DFT results

formula; space group; functional; result
monoclinic Na3Ti2VSe6; No. 12; DFT-r2SCAN; "average net Bader charge per Na atom 0.85 e; average net Bader charge per Ti atom 1.69 e; average net Bader charge per V atom 1.30 e; average net Bader charge per Se atom -1.21 e"
Sr2YCu4O8; Cmmm; DFT-r2SCAN; "average net Bader charge per Sr atom 1.63 e; average net Bader charge per Y atom 2.23 e; average net Bader charge per Cu atom 1.11 e; average net Bader charge per O atom -1.24 e"
Na3P3O6N3H3·H2O; C2; DFT-r2SCAN; "average net Bader charge per Na atom 0.90 e; average net Bader charge per P atom 3.76 e; average net Bader charge per O atom -1.54 e; average net Bader charge per N atom -1.97 e; average net Bader charge per H atom 0.54 e"
tetragonal Sc2InGa2; No. 127; DFT-r2SCAN; "average net Bader charge per Sc atom 1.48 e; average net Bader charge per In atom -0.53 e; average net Bader charge per Ga atom -1.21 e"
Sr2ScMoO6; P-1; r²SCAN+U; "average net Bader charge per Sr atom 1.63 e; average net Bader charge per Sc atom 2.09 e; average net Bader charge per Mo atom 2.66 e; average net Bader charge per O atom -1.33 e"
trigonal Zr10Al6O; No. 162; DFT-r2SCAN; "average net Bader charge per Zr atom 0.95 e; average net Bader charge per Al atom -1.34 e; average net Bader charge per O atom -1.48 e"
orthorhombic MgCuAl; No. 74; DFT-r2SCAN; "average net Bader charge per Mg atom 1.57 e; average net Bader charge per Cu atom -1.68 e; average net Bader charge per Al atom 0.11 e"
hexagonal ScIrGa; No. 189; DFT-r2SCAN; "average net Bader charge per Sc atom 1.63 e; average net Bader charge per Ir atom -1.84 e; average net Bader charge per Ga atom 0.21 e"
SmMoO4Br; P-1; DFT-r2SCAN; "average net Bader charge per Sm atom 2.26 e; average net Bader charge per Mo atom 2.76 e; average net Bader charge per O atom -1.08 e; average net Bader charge per Br atom -0.70 e"
monoclinic Na2Ag3Br8; No. 12; r²SCAN+rVV10; "average net Bader charge per Na atom 0.88 e; average net Bader charge per Ag atom 0.65 e; average net Bader charge per Br atom -0.46 e"
rhombohedral AgRhS2; No. 160; DFT-r2SCAN; "average net Bader charge per Ag atom 0.43 e; average net Bader charge per Rh atom 0.62 e; average net Bader charge per S atom -0.52 e"
rhombohedral Sr2Pd3Au; No. 166; DFT-r2SCAN; "average net Bader charge per Sr atom 1.34 e; average net Bader charge per Pd atom -0.63 e; average net Bader charge per Au atom -0.78 e"
tetragonal Zr2NiPtCu2In2; No. 115; DFT-r2SCAN; "average net Bader charge per Zr atom 1.57 e; average net Bader charge per Ni atom -0.90 e; average net Bader charge per Pt atom -1.60 e; average net Bader charge per Cu atom -0.46 e; average net Bader charge per In atom 0.14 e"
hexagonal Ti4CuInN2; No. 187; DFT-r2SCAN; "average net Bader charge per Ti atom 1.45 e; average net Bader charge per Cu atom -1.09 e; average net Bader charge per In atom -0.85 e; average net Bader charge per N atom -1.92 e"
orthorhombic In14BiSb; No. 38; DFT-r2SCAN; "average net Bader charge per In atom 0.04 e; average net Bader charge per Bi atom -0.15 e; average net Bader charge per Sb atom -0.42 e"
Pr3Ag4Sn4; Immm; DFT-r2SCAN; "average net Bader charge per Pr atom 1.48 e; average net Bader charge per Ag atom -0.47 e; average net Bader charge per Sn atom -0.65 e"